Computed values

With r2SCAN+rVV10, we obtain for AgSbTe₂ (silver antimony telluride) (#123) a calculated band gap with spin-orbit coupling of 0.00 eV. When AgSbTe2 (rocksalt, Fm-3m) is measured, the band gap is 0.01 eV.
With r2SCAN and r2SCAN+rVV10, we obtain for Al₂SSe₂ (#44) a refractive indices for light polarised (along a) of 2.279, a refractive indices for light polarised (along b) of 2.252 and a refractive indices for light polarised (along c) of 2.232.
With r2SCAN, we obtain for LaNb₇O₁₉ (#150) (remark: signs depend on the cell's orientation) a Pockels coefficient (r11) of -2.41 pm/V and a Pockels coefficient (r41) of -1.50 pm/V.
Calculations on CN₂O₂Pr₂ (#164) with r2SCAN yield a rms displacement along one axis at 298 K (Pr) of 0.074 Å, a rms displacement along one axis at 298 K (C) of 0.090 Å, a rms displacement along one axis at 298 K (O) of 0.085 Å and a rms displacement along one axis at 298 K (N) of 0.107 Å.